First-principles data

Task: estimate the ωB97M-V//ωB97X-D3(BJ) result for the gas-phase dissociative electron attachment e⁻ + MoO2Cl2(NMe3) → MoO2Cl2⁻ + NMe3 (remark: not checked against measurements).
Answer: thermochemical threshold energy at 0 K -1.89 eV

Q: What does r2SCAN meta-GGA give for an Ir atom inserted into amorphous Ni₆₀Nb₄₀ (seeded in the largest open-volume sites and relaxed, site-averaged) (remark: a learned potential made the glass)?
A: The Bader charge of Ir (at rest) is -1.31 e, the Bader volume of Ir (at rest) is 19.2 Å³, the magnetic moment of Ir (at rest) is 0.0 μB and the distance from Ir to its nearest atom (at rest) is 2.47 Å.

Q: What does r2SCAN+rVV10 give for the reaction Si-O + NH3 → Si-NH2 + H-O of one molecule with one Si-O bond in amorphous organosilicate dielectric (SiCOH) containing one -CH3 group per silicon atom (simulated as Si₂₂C₂₂O₃₃H₆₆) (at one 1.63 Å bond picked as typical, with the attacked Si bonded to 3 O and 1 C, and the leaving O to 2 Si at an angle of 148° to the bond, before the molecule comes) (remark: the glass is a bond-switching model)?
A: The Bader charge of the attacked Si is 3.15 e and the Bader charge of the leaving O is -1.65 e.

Q: What does ωB97M-V//PBE0-D3(BJ) give for the gas-phase reaction RuHF4 → RuF3 + HF (remark: not checked against measurements)?
A: The reaction enthalpy at 298 K is -29.8 kJ/mol, the Gibbs energy of reaction at 298 K and 1 bar is -77 kJ/mol, the Gibbs energy of reaction at 500 K and 1 bar is -109 kJ/mol and the Gibbs energy of reaction at 700 K and 1 bar is -140 kJ/mol.

Q: What does DFT-LDA give for P21/c ZrO₂ with 6.25% of the cations replaced by In, charge-balanced by O vacancies at 1.56% site concentration (-2% biaxial strain relative to the polar phase's (001) plane, lowest-energy orientation for this phase, one Zr₃₀In₂O₆₃ SQS cell) (remark: not checked against measurements)?
A: The shortest edge of the pseudocubic cell is 4.924 Å, the middle edge of the pseudocubic cell is 5.108 Å and the longest edge of the pseudocubic cell is 5.336 Å.

Q: What does transition-state theory on rev-vdW-DF2//r2SCAN+rVV10 give for HfI4 adsorbed on a full inhibitor layer of 3-hexyne (bound by hexyne → C6H9* + ½ H2; 2.7 per nm²), less one molecule per cell, on bare Cu(111) surface (1.48 nm² supercell) (remark: not checked against measurements; the inhibitors move aside, over an unknown barrier; with estimated vibrations)?
A: The Arrhenius activation energy of molecular desorption (250 °C) is 2.12 eV, the log10 of the rate constant of molecular desorption in s⁻¹ (150 °C) is -7.1, the log10 of the rate constant of molecular desorption in s⁻¹ (250 °C) is -2.2 and the log10 of the rate constant of molecular desorption in s⁻¹ (350 °C) is 1.0.

Q: What does rev-vdW-DF2 give for *HCOO → *CO₂ + *H over Mo(110)?
A: The C-H distance in the transition state (breaking bond) is 1.59 Å, the magnitude of the transition state's imaginary frequency (rigid slab) is 775 cm-1, the net Bader charge on the adsorbate in the transition state is -1.40 e and the zero-point correction to the forward barrier is -0.17 eV.

Task: estimate the HSE06 on r2SCAN geometries result for an Ir atom inserted into amorphous SiO₂ (energetically preferred site of each cell, arithmetic mean over cells) (remark: not checked against measurements; a learned potential made the glass).
Answer: transition level above valence band (+3/+2) 0.22 eV, transition level above valence band (+2/+1) 2.01 eV, transition level above valence band (+1/0) 3.34 eV and transition level above valence band (0/-1) 5.23 eV